Sr4C13P2 (space group P-3, trigonal) | r2SCAN+rVV10 | ωp,mid/ωp,max (principal values) 1
ThCr2Si2-type BaPd2As2 (space group I4/mmm) | r²SCAN | ωp,mid/ωp,max (principal values) 0.78 | a* minus b* in the CIE L*a*b* colour space -11
Li15Cu8Al6 (space group R-3m, rhombohedral) | r²SCAN | ωp,mid/ωp,max (principal values) 1 | a* minus b* in the CIE L*a*b* colour space -21
AcGaO (space group I41/amd) | r2SCAN+rVV10 | ωp,mid/ωp,max (principal values) 1
Li2PtSb (space group F-43m) | r²SCAN | ωp,mid/ωp,max (principal values) 1
NaTa3O7 (space group I-4m2, tetragonal) | r2SCAN+rVV10 | ωp,mid/ωp,max (principal values) 1
Li4Zn3Ga (space group P-4m2, tetragonal) | r²SCAN | ωp,mid/ωp,max (principal values) 1
SrAs (space group P-62m, hexagonal), wavelength: 633, thickness: 10 | PBEsol (remark: only rough, in a semimetal) | ωp,mid/ωp,max (principal values) 0.38
Li2Sb (space group P-62m, hexagonal) | r²SCAN | ωp,mid/ωp,max (principal values) 0.09
BaNb2O5 (space group I-4m2, tetragonal) | r²SCAN | ωp,mid/ωp,max (principal values) 1 | imaginary part of the interband dielectric function averaged over 800–2500 nm 2.1 | spectrally averaged (700–1350 nm) volume-normalised absorption of a small nanosphere in water 24.8 μm² per μm³ | spectrally averaged (400–700 nm) volume-normalised absorption of a small nanosphere in water 18.7 μm² per μm³
SrCu2Ga (space group R-3m) | r²SCAN | ωp,mid/ωp,max (principal values) 1
K2BaPt3P3 (space group P-6m2) | r²SCAN | ωp,mid/ωp,max (principal values) 1
NaLi2Ge (space group Fm-3m) | r²SCAN | ωp,mid/ωp,max (principal values) 1
B2 ZrPt | r²SCAN | ωp,mid/ωp,max (principal values) 1
Na2Ga3N3 (space group P3m1, trigonal) | r²SCAN | ωp,mid/ωp,max (principal values) 1 | imaginary part of the interband dielectric function averaged over 800–2500 nm 8.7 | spectrally averaged (700–1350 nm) volume-normalised absorption of a small nanosphere in water 27.2 μm² per μm³ | spectrally averaged (400–700 nm) volume-normalised absorption of a small nanosphere in water 23.0 μm² per μm³
Li2ZnGa (space group R-3m, rhombohedral) | r2SCAN+rVV10 | ωp,mid/ωp,max (principal values) 1
Nb4SiTe4 (space group Pbam), wavelength: 633, thickness: 10 | r²SCAN (remark: only rough, in a semimetal) | ωp,mid/ωp,max (principal values) 0.22
SrPo6Te2 (space group P4/nmm) | r²SCAN | ωp,mid/ωp,max (principal values) 1
Li3Au3GeSb2 (space group Imm2, orthorhombic) | r²SCAN | ωp,mid/ωp,max (principal values) 0.89
Mg2PdGa (space group F-43m, cubic) | r²SCAN | ωp,mid/ωp,max (principal values) 1
half-Heusler MgCuSn | r²SCAN | ωp,mid/ωp,max (principal values) 1
Th2SiP (space group R-3m) | r²SCAN | ωp,mid/ωp,max (principal values) 0.92
ScTiN2 (space group R-3m, rhombohedral) | r²SCAN | ωp,mid/ωp,max (principal values) 1
MgZrS2 (space group P4/mmm) | r²SCAN | ωp,mid/ωp,max (principal values) 1 | imaginary part of the interband dielectric function averaged over 800–2500 nm 17.1 | spectrally averaged (700–1350 nm) volume-normalised absorption of a small nanosphere in water 7.9 μm² per μm³ | spectrally averaged (400–700 nm) volume-normalised absorption of a small nanosphere in water 45.6 μm² per μm³
CaCuSi (space group P-6m2) | r²SCAN | ωp,mid/ωp,max (principal values) 1
Sr5Au4 (space group P2_1/c, monoclinic) | r²SCAN | ωp,mid/ωp,max (principal values) 0.90
half-Heusler magnesium silver antimonide | r²SCAN | ωp,mid/ωp,max (principal values) 1
MoNiP8 (space group P-31c, trigonal) | r²SCAN (remark: only rough, in a semimetal) | ωp,mid/ωp,max (principal values) 0.70
CaScS2 (space group R-3m, rhombohedral) | r²SCAN | ωp,mid/ωp,max (principal values) 1 | imaginary part of the interband dielectric function averaged over 800–2500 nm 2.6 | spectrally averaged (700–1350 nm) volume-normalised absorption of a small nanosphere in water 28.1 μm² per μm³ | spectrally averaged (400–700 nm) volume-normalised absorption of a small nanosphere in water 15.4 μm² per μm³
mercuric telluride (space group F-43m, cubic) | r2SCAN+rVV10 (remark: only rough, in a semimetal) | ωp,mid/ωp,max (principal values) 1
cubic sodium tungsten bronze (NaWO3) | r²SCAN | ωp,mid/ωp,max (principal values) 1 | a* minus b* in the CIE L*a*b* colour space -106.0
K2MgPd2 (space group P4/nmm, tetragonal) | r²SCAN | ωp,mid/ωp,max (principal values) 1 | imaginary part of the interband dielectric function averaged over 800–2500 nm 6.7 | spectrally averaged (700–1350 nm) volume-normalised absorption of a small nanosphere in water 16.0 μm² per μm³ | spectrally averaged (400–700 nm) volume-normalised absorption of a small nanosphere in water 56.7 μm² per μm³